Calculated properties

compound & case & functional & remark & result \\
\hline
amorphous O$_{0.5714}$In$_{0.1429}$Ga$_{0.1429}$Zn$_{0.1429}$ & Mo$_{\mathrm{In}}$, site-averaged & HSE06 hybrid DFT & this method missed its lab check; a learned potential made the glass & vertical (Franck–Condon) +2 → +3 transition level above the VBM 0.57 eV; E$_{C}$ − E$_{t}$, vertical transition +2 → +3 2.12 eV; vertical (Franck–Condon) +1 → +2 transition level above the VBM 1.21 eV; E$_{C}$ − E$_{t}$, vertical transition +1 → +2 1.48 eV; vertical (Franck–Condon) 0 → +1 transition level above the VBM 1.95 eV; E$_{C}$ − E$_{t}$, vertical transition 0 → +1 0.74 eV \\
amorphous Si$_{0.4}$N$_{0.4}$O$_{0.2}$ & Ni$_{\mathrm{i}}$, site-averaged & HSE06 hybrid DFT & this method missed its lab check in oxides; a learned potential made the glass; often inside a band & vertical (Franck–Condon) +1 → +2 transition level above the VBM -0.36 eV; E$_{C}$ − E$_{t}$, vertical transition +1 → +2 5.05 eV \\
amorphous O$_{0.6667}$Hf$_{0.3333}$ & Ca$_{\mathrm{Hf}}$, site-averaged & HSE06 hybrid DFT & this method missed its lab check; a learned potential made the glass & vertical (Franck–Condon) -1 → -2 transition level above the VBM 2.87 eV; E$_{C}$ − E$_{t}$, vertical transition -1 → -2 2.79 eV \\
amorphous O$_{0.6667}$Te$_{0.3333}$ & C$_{\mathrm{i}}$, site-averaged & HSE06 hybrid DFT & this method missed its lab check; a learned potential made the glass; only 3 of 6 sites gave a value; often inside a band & vertical (Franck–Condon) +3 → +4 transition level above the VBM -0.22 eV; E$_{C}$ − E$_{t}$, vertical transition +3 → +4 4.13 eV \\
amorphous O$_{0.6667}$Si$_{0.3333}$ & I$_{\mathrm{O}}$, site-averaged & HSE06 hybrid DFT & this method missed its lab check; a learned potential made the glass; HSE06 spreads holes too much in silica & vertical (Franck–Condon) +1 → 0 transition level above the VBM 7.07 eV; E$_{C}$ − E$_{t}$, vertical transition +1 → 0 0.43 eV; vertical (Franck–Condon) -1 → 0 transition level above the VBM 3.06 eV; E$_{C}$ − E$_{t}$, vertical transition -1 → 0 4.43 eV \\
amorphous Si–N (42.9 at.% Si and 57.1 at.% N) & Se$_{\mathrm{Si}}$, site-averaged & HSE06 hybrid DFT & this method missed its lab check in oxides; a learned potential made the glass; only 3 of 6 sites gave a value & vertical (Franck–Condon) +2 → +1 transition level above the VBM 2.53 eV; E$_{C}$ − E$_{t}$, vertical transition +2 → +1 1.73 eV \\
amorphous WO3 & Cr on W's site, mean over sites & HSE06 hybrid DFT & this method missed its lab check; a learned potential made the glass & vertical (Franck–Condon) -3 → -2 transition level above the VBM 1.18 eV; E$_{C}$ − E$_{t}$, vertical transition -3 → -2 2.57 eV \\
amorphous O$_{0.6}$Ga$_{0.4}$ & Ag$_{\mathrm{i}}$, site-averaged & HSE06 hybrid DFT & this method missed its lab check; a learned potential made the glass; only 2 of 6 sites gave a value & vertical (Franck–Condon) +3 → +2 transition level above the VBM 2.14 eV; E$_{C}$ − E$_{t}$, vertical transition +3 → +2 1.60 eV \\
amorphous O$_{0.6}$Zn$_{0.2}$Sn$_{0.2}$ & holes trapped by the film itself, site-averaged & HSE06 hybrid DFT & this method missed its lab check; a learned potential made the glass; only 1 of 6 sites gave a value & vertical (Franck–Condon) +1 → +2 transition level above the VBM -0.44 eV; E$_{C}$ − E$_{t}$, vertical transition +1 → +2 2.96 eV \\
amorphous GeO2 & C on O's site, mean over sites & HSE06 hybrid DFT & this method missed its lab check; a learned potential made the glass; only 1 of 6 sites gave a value & vertical (Franck–Condon) 0 → -1 transition level above the VBM 4.93 eV; E$_{C}$ − E$_{t}$, vertical transition 0 → -1 0.23 eV \\